Computed values

the aqueous cleavage of the Ge-O bond of Ge(OH)F2-OGe(OH)3 (a cluster model of GeO2) by H2O2 (keeping its O-O bond), 3 further explicit waters, etchant at 1 mol/L, associative path by ωB97M-V/SMD//B3LYP-D4 (remark: this method missed its lab check) → in vacuo electronic energy contribution to the free energy of activation at 25 °C 59.3 kJ mol⁻¹, continuum solvation contribution to the Gibbs energy of activation at 25 °C -25.4 kJ mol⁻¹, ΔZPE term of the free-energy barrier ΔG‡ at 25 °C -6.2 kJ mol⁻¹, finite-temperature enthalpy correction to the Gibbs free energy barrier (without ZPVE) at 25 °C -0.8 kJ mol⁻¹, entropic component of the activation free energy (−TΔS, 25 °C) 2.0 kJ mol⁻¹
wet-chemical Si-H bond oxidation by aqueous PAA (peracetic acid) in a Si(SiH3)3-H cluster representing silicon, microsolvated by 3 additional waters, 1 mol/L etchant, concerted oxidation by ωB97M-V/SMD//B3LYP-D4 (remark: this method missed its lab check; B3LYP-D4 and ωB97M-V disagree, so the saddle may be misplaced; probably too high, as this functional overestimates saddles with a long O-O bond) → in vacuo electronic energy contribution to the free energy of activation at 25 °C 97.5 kJ mol⁻¹, continuum solvation contribution to the Gibbs energy of activation at 25 °C 1.7 kJ mol⁻¹, ΔZPE term of the free-energy barrier ΔG‡ at 25 °C -5.5 kJ mol⁻¹, finite-temperature enthalpy correction to the Gibbs free energy barrier (without ZPVE) at 25 °C 2.9 kJ mol⁻¹, entropic component of the activation free energy (−TΔS, 25 °C) 47.7 kJ mol⁻¹
the aqueous cleavage of the Si-O bond of Si(OH)2-O in the ring Si(OH)2O(SiH2O)3 (a cluster model of SiO2) by water, 3 further explicit waters, in pure water, associative path by ωB97M-V/SMD//B3LYP-D4 (remark: this method missed its lab check) → in vacuo electronic energy contribution to the free energy of activation at 25 °C 26.2 kJ mol⁻¹, continuum solvation contribution to the Gibbs energy of activation at 25 °C -8.4 kJ mol⁻¹, ΔZPE term of the free-energy barrier ΔG‡ at 25 °C 14.4 kJ mol⁻¹, finite-temperature enthalpy correction to the Gibbs free energy barrier (without ZPVE) at 25 °C -5.9 kJ mol⁻¹, entropic component of the activation free energy (−TΔS, 25 °C) 60.8 kJ mol⁻¹
Si-H bond oxidation by Cl2 in aqueous solution (Si cluster model SiH(SiH3)2-H), microsolvated by 3 additional waters, 1 mol/L etchant, concerted oxidation by ωB97M-V/SMD//B3LYP-D4 (remark: this method missed its lab check) → in vacuo electronic energy contribution to the free energy of activation at 25 °C 0.0 kJ mol⁻¹, continuum solvation contribution to the Gibbs energy of activation at 25 °C 0.9 kJ mol⁻¹, ΔZPE term of the free-energy barrier ΔG‡ at 25 °C 3.2 kJ mol⁻¹, finite-temperature enthalpy correction to the Gibbs free energy barrier (without ZPVE) at 25 °C 1.7 kJ mol⁻¹, entropic component of the activation free energy (−TΔS, 25 °C) 47.0 kJ mol⁻¹
the aqueous cleavage of the Ga-N bond of [Ga(OH)3-NH2]⁻ (a cluster model of GaN in an alkali) by HF2⁻, 3 further explicit waters, etchant at 1 mol/L, a path on which the metal first binds the new group by ωB97M-V/SMD//B3LYP-D4 (remark: this method missed its lab check; continuum solvation is poor at so high a charge; the metal has fewer neighbors than in many solids, so may react far more easily than its film; the metal may hold too few waters; ωB97M-V's barriers on metals are below measured ones) → in vacuo electronic energy contribution to the free energy of activation at 25 °C 19.4 kJ mol⁻¹, continuum solvation contribution to the Gibbs energy of activation at 25 °C 9.9 kJ mol⁻¹, ΔZPE term of the free-energy barrier ΔG‡ at 25 °C -8.0 kJ mol⁻¹, finite-temperature enthalpy correction to the Gibbs free energy barrier (without ZPVE) at 25 °C 2.5 kJ mol⁻¹, entropic component of the activation free energy (−TΔS, 25 °C) -7.9 kJ mol⁻¹
oxidation of the Ge–Si bond in the SiGe cluster model Ge(SiH3)2(OH)-SiH3 by HO2⁻ in water, 3 additional explicit water molecules, 1 M etchant, stepwise oxidation by ωB97M-V/SMD//B3LYP-D4 (remark: this method missed its lab check; ωB97M-V's barriers for Ge and SiGe are far above those from measured etch rates) → in vacuo electronic energy contribution to the free energy of activation at 25 °C 26.3 kJ mol⁻¹, continuum solvation contribution to the Gibbs energy of activation at 25 °C 15.6 kJ mol⁻¹, ΔZPE term of the free-energy barrier ΔG‡ at 25 °C -2.2 kJ mol⁻¹, finite-temperature enthalpy correction to the Gibbs free energy barrier (without ZPVE) at 25 °C -1.3 kJ mol⁻¹, entropic component of the activation free energy (−TΔS, 25 °C) 2.1 kJ mol⁻¹
Si–O bond-breaking reaction of HF with the aluminum silicate cluster Si(OH)3-OAl(OH)2(H2O) in water, 3 additional explicit water molecules, 1 M etchant, associative mechanism by ωB97M-V/SMD//B3LYP-D4 (remark: this method missed its lab check; the metal has fewer neighbors than in many solids, so may react far more easily than its film; the metal may hold too few waters; forms with a further bridge, which can be much lower, were left out) → in vacuo electronic energy contribution to the free energy of activation at 25 °C 6.2 kJ mol⁻¹, continuum solvation contribution to the Gibbs energy of activation at 25 °C 29.5 kJ mol⁻¹, ΔZPE term of the free-energy barrier ΔG‡ at 25 °C 9.2 kJ mol⁻¹, finite-temperature enthalpy correction to the Gibbs free energy barrier (without ZPVE) at 25 °C -8.2 kJ mol⁻¹, entropic component of the activation free energy (−TΔS, 25 °C) 21.4 kJ mol⁻¹
aqueous oxidation of the Si-Si bond of SiH2(OH)-SiH2BH3⁻ (a cluster model of boron-doped silicon) by peracetic acid, 3 additional explicit water molecules, 1 M etchant, stepwise oxidation by ωB97M-V/SMD//B3LYP-D4 (remark: this method missed its lab check) → in vacuo electronic energy contribution to the free energy of activation at 25 °C -10.7 kJ mol⁻¹, continuum solvation contribution to the Gibbs energy of activation at 25 °C 39.4 kJ mol⁻¹, ΔZPE term of the free-energy barrier ΔG‡ at 25 °C 8.2 kJ mol⁻¹, finite-temperature enthalpy correction to the Gibbs free energy barrier (without ZPVE) at 25 °C -5.2 kJ mol⁻¹, entropic component of the activation free energy (−TΔS, 25 °C) 64.8 kJ mol⁻¹
W–O scission in WO3 by NH2OH(aq) (attacking atom: O, cluster model: WO2(OH)-OWO2OH), 1 M etchant, 3 more waters treated explicitly, bond from the metal to the incoming group forms first by ωB97M-V/SMD//B3LYP-D4 (remark: this method missed its lab check; rough, as its top isn't a saddle; B3LYP-D4 and ωB97M-V disagree, so the saddle may be misplaced; the metal has fewer neighbors than in many solids, so may react far more easily than its film; the metal may hold too few waters; ωB97M-V's barriers on metals are below measured ones; forms with a further bridge, which can be much lower, were left out) → in vacuo electronic energy contribution to the free energy of activation at 25 °C 15.9 kJ mol⁻¹, continuum solvation contribution to the Gibbs energy of activation at 25 °C 62.1 kJ mol⁻¹, ΔZPE term of the free-energy barrier ΔG‡ at 25 °C -3.7 kJ mol⁻¹, finite-temperature enthalpy correction to the Gibbs free energy barrier (without ZPVE) at 25 °C -1.5 kJ mol⁻¹, entropic component of the activation free energy (−TΔS, 25 °C) -0.3 kJ mol⁻¹
Ge–Ge bond rupture on OH⁻ attack in aqueous medium (germanium represented by the cluster GeH2(GeH3)–GeH3), 3 additional explicit water molecules, 1 M etchant, direct pathway without adduct formation by ωB97M-V/SMD//B3LYP-D4 (remark: this method missed its lab check; ωB97M-V's barriers for Ge and SiGe are far above those from measured etch rates) → in vacuo electronic energy contribution to the free energy of activation at 25 °C -3.1 kJ mol⁻¹, continuum solvation contribution to the Gibbs energy of activation at 25 °C 67.0 kJ mol⁻¹, ΔZPE term of the free-energy barrier ΔG‡ at 25 °C -3.7 kJ mol⁻¹, finite-temperature enthalpy correction to the Gibbs free energy barrier (without ZPVE) at 25 °C -0.6 kJ mol⁻¹, entropic component of the activation free energy (−TΔS, 25 °C) 51.0 kJ mol⁻¹
aqueous cleavage of the Ge-O bond of Ge(OH)3-OSiH3 (a cluster model of SiGe's oxide) by acetic acid, 3 additional explicit water molecules, 1 M etchant, associative mechanism by ωB97M-V/SMD//B3LYP-D4 (remark: this method missed its lab check) → in vacuo electronic energy contribution to the free energy of activation at 25 °C 59.3 kJ mol⁻¹, continuum solvation contribution to the Gibbs energy of activation at 25 °C -64.5 kJ mol⁻¹, ΔZPE term of the free-energy barrier ΔG‡ at 25 °C 0.0 kJ mol⁻¹, finite-temperature enthalpy correction to the Gibbs free energy barrier (without ZPVE) at 25 °C -1.1 kJ mol⁻¹, entropic component of the activation free energy (−TΔS, 25 °C) 59.4 kJ mol⁻¹
B–O bond cleavage in the borosilicate glass cluster model [B(OH)3-OSiH3]⁻ by OH⁻ in aqueous solution, with 3 extra water molecules treated explicitly, 1 mol L⁻¹ etchant, via a dissociative pathway by ωB97M-V/SMD//B3LYP-D4 (remark: this method missed its lab check; continuum solvation is poor at so high a charge) → in vacuo electronic energy contribution to the free energy of activation at 25 °C 227.3 kJ mol⁻¹, continuum solvation contribution to the Gibbs energy of activation at 25 °C -230.7 kJ mol⁻¹, ΔZPE term of the free-energy barrier ΔG‡ at 25 °C 9.5 kJ mol⁻¹, finite-temperature enthalpy correction to the Gibbs free energy barrier (without ZPVE) at 25 °C -2.4 kJ mol⁻¹, entropic component of the activation free energy (−TΔS, 25 °C) 55.2 kJ mol⁻¹
aqueous cleavage of the In-O bond of In(OH)2(H2O)-OZn(OH)(H2O)2 (a cluster model of an oxide of In, Ga, Zn or Sn, such as IGZO or ITO) by acid hydrolysis with H3O⁺, microsolvated by 3 additional H2O, c(etchant) = 1 mol/L, bond hydrolysis by ωB97M-V/SMD//B3LYP-D4 (remark: this method missed its lab check; the metal has fewer neighbors than in many solids, so may react far more easily than its film; the metal may hold too few waters; ωB97M-V's barriers on metals are below measured ones; forms with a further bridge, which can be much lower, were left out) → in vacuo electronic energy contribution to the free energy of activation at 25 °C 32.0 kJ mol⁻¹, continuum solvation contribution to the Gibbs energy of activation at 25 °C 10.1 kJ mol⁻¹, ΔZPE term of the free-energy barrier ΔG‡ at 25 °C 2.2 kJ mol⁻¹, finite-temperature enthalpy correction to the Gibbs free energy barrier (without ZPVE) at 25 °C -4.3 kJ mol⁻¹, entropic component of the activation free energy (−TΔS, 25 °C) 8.7 kJ mol⁻¹
aqueous cleavage of the Si-O bond of Si(OH)2-O in the ring Si(OH)2O(SiH2O)2 (a cluster model of strained SiO2) by F⁻, 3 additional explicit water molecules, 1 M etchant, associative mechanism by ωB97M-V/SMD//B3LYP-D4 (remark: this method missed its lab check) → in vacuo electronic energy contribution to the free energy of activation at 25 °C -115.9 kJ mol⁻¹, continuum solvation contribution to the Gibbs energy of activation at 25 °C 81.6 kJ mol⁻¹, ΔZPE term of the free-energy barrier ΔG‡ at 25 °C 16.3 kJ mol⁻¹, finite-temperature enthalpy correction to the Gibbs free energy barrier (without ZPVE) at 25 °C -5.3 kJ mol⁻¹, entropic component of the activation free energy (−TΔS, 25 °C) 66.9 kJ mol⁻¹
aqueous cleavage of the Si-O bond of Si(OH)-O at a corner of the prism Si6O9, on the edge between its two triangles, whose other corners bear H (a cluster model of SiO2) by water, extra explicit H2O: 3, medium: pure water, mechanism: associative by ωB97M-V/SMD//B3LYP-D4 (remark: this method missed its lab check) → in vacuo electronic energy contribution to the free energy of activation at 25 °C 63.6 kJ mol⁻¹, continuum solvation contribution to the Gibbs energy of activation at 25 °C -16.2 kJ mol⁻¹, ΔZPE term of the free-energy barrier ΔG‡ at 25 °C 0.5 kJ mol⁻¹, finite-temperature enthalpy correction to the Gibbs free energy barrier (without ZPVE) at 25 °C -2.5 kJ mol⁻¹, entropic component of the activation free energy (−TΔS, 25 °C) 50.9 kJ mol⁻¹
the aqueous cleavage of the Si-O bond of Si(OH)3-OTi(OH)3 (a cluster model of a silicate of Ti) by H3PO4, 3 further explicit waters, etchant at 1 mol/L, associative path by ωB97M-V/SMD//B3LYP-D4 (remark: this method missed its lab check; a lower path may exist; the metal has fewer neighbors than in many solids, so may react far more easily than its film; the metal may hold too few waters; forms with a further bridge, which can be much lower, were left out) → in vacuo electronic energy contribution to the free energy of activation at 25 °C -28.4 kJ mol⁻¹, continuum solvation contribution to the Gibbs energy of activation at 25 °C 27.3 kJ mol⁻¹, ΔZPE term of the free-energy barrier ΔG‡ at 25 °C 9.8 kJ mol⁻¹, finite-temperature enthalpy correction to the Gibbs free energy barrier (without ZPVE) at 25 °C -7.1 kJ mol⁻¹, entropic component of the activation free energy (−TΔS, 25 °C) 72.7 kJ mol⁻¹
Si–O bond cleavage in Si(OH)3-OAs(OH)2 (a cluster model of As-doped oxide) by HF2⁻ in aqueous solution, 3 additional explicit water molecules, 1 M etchant, associative mechanism by ωB97M-V/SMD//B3LYP-D4 (remark: this method missed its lab check) → in vacuo electronic energy contribution to the free energy of activation at 25 °C -109.0 kJ mol⁻¹, continuum solvation contribution to the Gibbs energy of activation at 25 °C 89.2 kJ mol⁻¹, ΔZPE term of the free-energy barrier ΔG‡ at 25 °C 11.9 kJ mol⁻¹, finite-temperature enthalpy correction to the Gibbs free energy barrier (without ZPVE) at 25 °C -4.3 kJ mol⁻¹, entropic component of the activation free energy (−TΔS, 25 °C) 64.4 kJ mol⁻¹
reaction of H3O⁺(aq) with the SiO2 model cluster Si(OSiH3)3-OSiH3 that hydrolyzes the Si–O bond, 3 additional explicit water molecules, 1 M etchant, associative mechanism by ωB97M-V/SMD//B3LYP-D4 (remark: this method missed its lab check; the vibrations don't confirm a saddle; probably too high, as the hydronium must stay beside the bond) → in vacuo electronic energy contribution to the free energy of activation at 25 °C -0.4 kJ mol⁻¹, continuum solvation contribution to the Gibbs energy of activation at 25 °C 16.9 kJ mol⁻¹, ΔZPE term of the free-energy barrier ΔG‡ at 25 °C 14.4 kJ mol⁻¹, finite-temperature enthalpy correction to the Gibbs free energy barrier (without ZPVE) at 25 °C -6.3 kJ mol⁻¹, entropic component of the activation free energy (−TΔS, 25 °C) 74.3 kJ mol⁻¹
oxidative attack of aqueous H2O2, accompanied by the F⁻ ion, on the Si–Ge bond of the SiGe model cluster SiH2(GeH3)-GeH3, 3 additional explicit water molecules, 1 M preassociated etchant, stepwise oxidation by ωB97M-V/SMD//B3LYP-D4 (remark: this method missed its lab check; ωB97M-V's barriers for Ge and SiGe are far above those from measured etch rates) → in vacuo electronic energy contribution to the free energy of activation at 25 °C -8.2 kJ mol⁻¹, continuum solvation contribution to the Gibbs energy of activation at 25 °C 73.7 kJ mol⁻¹, ΔZPE term of the free-energy barrier ΔG‡ at 25 °C -5.9 kJ mol⁻¹, finite-temperature enthalpy correction to the Gibbs free energy barrier (without ZPVE) at 25 °C 2.5 kJ mol⁻¹, entropic component of the activation free energy (−TΔS, 25 °C) 45.3 kJ mol⁻¹
acidic hydrolysis of the SiC or SiCO cluster model Si(OH)3-CH2SiH3 at its Si–C bond by H3O⁺ in the aqueous phase, with 3 extra water molecules treated explicitly, 1 mol L⁻¹ etchant, via a dissociative pathway by ωB97M-V/SMD//B3LYP-D4 (remark: this method missed its lab check; probably too high, as the hydronium must stay beside the bond) → in vacuo electronic energy contribution to the free energy of activation at 25 °C 55.4 kJ mol⁻¹, continuum solvation contribution to the Gibbs energy of activation at 25 °C 44.4 kJ mol⁻¹, ΔZPE term of the free-energy barrier ΔG‡ at 25 °C 4.9 kJ mol⁻¹, finite-temperature enthalpy correction to the Gibbs free energy barrier (without ZPVE) at 25 °C -5.5 kJ mol⁻¹, entropic component of the activation free energy (−TΔS, 25 °C) 65.1 kJ mol⁻¹
Si–C bond cleavage by aqueous HF2⁻ in the low-k organosilicate cluster model Si(CH3)3-CH3, 3 additional explicit water molecules, 1 M etchant, direct pathway without adduct formation by ωB97M-V/SMD//B3LYP-D4 (remark: this method missed its lab check; B3LYP-D4 and ωB97M-V disagree, so the saddle may be misplaced) → in vacuo electronic energy contribution to the free energy of activation at 25 °C 87.6 kJ mol⁻¹, continuum solvation contribution to the Gibbs energy of activation at 25 °C 32.6 kJ mol⁻¹, ΔZPE term of the free-energy barrier ΔG‡ at 25 °C 1.1 kJ mol⁻¹, finite-temperature enthalpy correction to the Gibbs free energy barrier (without ZPVE) at 25 °C 2.7 kJ mol⁻¹, entropic component of the activation free energy (−TΔS, 25 °C) 47.2 kJ mol⁻¹
Si–H bond scission by HF(aq) in the SiH(SiH3)2–H cluster model of Si, 3 additional explicit water molecules, 1 M etchant, associative mechanism by ωB97M-V/SMD//B3LYP-D4 (remark: this method missed its lab check) → in vacuo electronic energy contribution to the free energy of activation at 25 °C 97.2 kJ mol⁻¹, continuum solvation contribution to the Gibbs energy of activation at 25 °C -56.0 kJ mol⁻¹, ΔZPE term of the free-energy barrier ΔG‡ at 25 °C -1.5 kJ mol⁻¹, finite-temperature enthalpy correction to the Gibbs free energy barrier (without ZPVE) at 25 °C 1.5 kJ mol⁻¹, entropic component of the activation free energy (−TΔS, 25 °C) 44.5 kJ mol⁻¹
the aqueous oxidation of the Si-Si bond of Si(SiH3)F2-SiH3 (a cluster model of silicon) by HO2⁻, 3 further explicit waters, etchant at 1 mol/L, multistep oxidation by ωB97M-V/SMD//B3LYP-D4 (remark: this method missed its lab check) → in vacuo electronic energy contribution to the free energy of activation at 25 °C 33.0 kJ mol⁻¹, continuum solvation contribution to the Gibbs energy of activation at 25 °C 3.5 kJ mol⁻¹, ΔZPE term of the free-energy barrier ΔG‡ at 25 °C -5.9 kJ mol⁻¹, finite-temperature enthalpy correction to the Gibbs free energy barrier (without ZPVE) at 25 °C 0.3 kJ mol⁻¹, entropic component of the activation free energy (−TΔS, 25 °C) -0.8 kJ mol⁻¹
H3PO4-facilitated splitting of the Si–N linkage of Si(NH2)3-NHSi(OH)3 (a molecular model of silicon nitride) by water in aqueous media, 3 additional explicit water molecules, 1 M etchant, associative mechanism by ωB97M-V/SMD//B3LYP-D4 (remark: this method missed its lab check; probably overstates the barrier, as another protonated group would leave first; another path, with a much lower barrier, may be taken instead; ωB97M-V's Si-N barriers are far below those from measured etch rates) → in vacuo electronic energy contribution to the free energy of activation at 25 °C -4.1 kJ mol⁻¹, continuum solvation contribution to the Gibbs energy of activation at 25 °C 118.7 kJ mol⁻¹, ΔZPE term of the free-energy barrier ΔG‡ at 25 °C -23.5 kJ mol⁻¹, finite-temperature enthalpy correction to the Gibbs free energy barrier (without ZPVE) at 25 °C 2.9 kJ mol⁻¹, entropic component of the activation free energy (−TΔS, 25 °C) -7.1 kJ mol⁻¹